Computed values

According to PET-OMat-S+D3(BJ) (machine-learned potential), Cs₂PbSnBr₆ in No. 83 has a volume of 39.5 Å³ per atom. According to PET-OMAD-S (machine-learned potential), SnSi2O6 in C2 has a volume of 14.2 Å³ per atom. At the SevenNet-l3i5 (machine-learned potential) level, InGaTeSe in No. 46 shows a volume of 29.5 Å³ per atom. According to PBE+D3(BJ), MgCdZn₂Te₄ in No. 8 has a volume of 30.7 Å³ per atom.